DFT results

r2SCAN ΔSCF predicts that S on O's site next to Y on Hf's site in monoclinic HfO2 in P21/c (charge -1, on the O site with 3 Hf at 2.04 to 2.14 Å, atom: Y with 6 O at 2.16 to 2.36 Å and 1 S at 2.67 Å, part of the defect) (remark: such values missed their lab check, which had only other elements) has a core-level Y 3d binding-energy shift (relative to Y on Hf's site at charge -1) of 0.08 eV, an initial-state part of the Y 3d shift (relative to Y on Hf's site at charge -1) of 0.24 eV and a final-state (screening) part of the Y 3d shift (relative to Y on Hf's site at charge -1) of -0.16 eV.
r2SCAN ΔSCF predicts that a lanthanum vacancy next to an yttrium atom occupying a lanthanum lattice site in A-type La2O3 (charge -3, atom: Y with 5 O at 2.19 to 2.50 Å, part of the defect) (remark: such values missed their lab check, which had only other elements) has a core-level Y 3d binding-energy shift (relative to Y on La's site at charge 0) of -0.53 eV, an initial-state part of the Y 3d shift (relative to Y on La's site at charge 0) of -0.53 eV and a final-state (screening) part of the Y 3d shift (relative to Y on La's site at charge 0) of 0.00 eV.
r2SCAN ΔSCF predicts that an yttrium atom occupying an aluminum lattice site next to an yttrium atom occupying an aluminum lattice site in alpha-Al2O3 (charge 0, atom: Y with 9 O at 2.05 to 3.06 Å, part of the defect) (remark: such values missed their lab check, which had only other elements) has a core-level Y 3d binding-energy shift (relative to Y on Al's site at charge 0) of 0.04 eV, an initial-state part of the Y 3d shift (relative to Y on Al's site at charge 0) of 0.08 eV and a final-state (screening) part of the Y 3d shift (relative to Y on Al's site at charge 0) of -0.04 eV.